When Fe4IrPd3 in P4/mmm is calculated with r2SCAN, the V/N is 14 Å3/atom.

When BiSeBr in P21/m is calculated with rev-vdW-DF2, the V/N is 32 Å3/atom.

We ran PET-OMat-S (machine-learned potential) on BiVO3 in R3c and found that its lowest zone-center optical phonon frequency (negative if imaginary) is 82.55 cm-1.

We ran MS2 on W2Ir3Co3 in Pm and found that its density of electronic states g(E) within roughly 0.2 eV on either side of the Fermi level is 0.416 states/eV per atom, its spin polarization ratio near the Fermi energy is 23.81 % and its maximum site-projected spin moment is 1.355 Bohr magnetons.

We ran PBEsol on Ca3Ga4Al2 in C2/m and found that its density of electronic states g(E) within roughly 0.2 eV on either side of the Fermi level is 0.385 states/eV per atom.

When MgRh4CoGa2 in P4/mmm (+3.6% shear strain between [001] and [110]) is calculated with HSE06, the calculated energy gap is 0.0 eV.

When V2CoNi2Si4 in P3m1 is calculated with r2SCAN, the D_calc is 5.404 g/cc, the mean nearest-neighbour distance is 2.329 angstrom, the unit cell dimension a is 3.779 angstrom, the lattice constant c is 9.701 angstrom and the mean bond length between the V site and its 7 nearest neighbours is 2.498 angstrom.

We ran r2SCAN+D4 on Cd3Be5S4Se4 in P3m1 (at 8 GPa) and found that its calculated energy gap is 1.0 eV.

We ran r2SCAN on CaMgAg2Al2 in P-3m1 and found that its V/N is 21 Å3/atom.

We ran SevenNet-0 (machine-learned potential) on ordered Ba0.5Sr0.5CoO3 in P4/mmm (started as P4/mmm) (remark: without LO-TO splitting) and found that its highest optical phonon frequency at Γ is 367 cm-1.

We ran PET-OMat-S (machine-learned potential) on Pu3Ge in P4mm (remark: doubtful) and found that its compression modulus is 37 GPa.

We ran mTASK on Na2SiAsP in Ima2 and found that its harmonic mean of the directional hole effective masses is 1.262 mₑ.

When HfVMo2N2 in Amm2 is calculated with HISS, the density of electronic states g(E) within roughly 0.2 eV on either side of the Fermi level is 0.506 states/eV per atom.

When Sc3Ga2Al3P8 in Cmm2 is calculated with PET-MAD-S 1.6 (machine-learned potential), the V/N is 23 Å3/atom.

We ran r2SCAN on Mg4Ta2O9 in P321 (remark: doubtful: it includes the strain energy of another functional's geometry) and found that its formation energy is -3.0 eV atom⁻¹.

When ordered Cd0.8Zn0.2Se in I-4 (-1.2% biaxial strain in the (001) plane) is calculated with HSE06, the electron effective mass m* is 0.11 mₑ.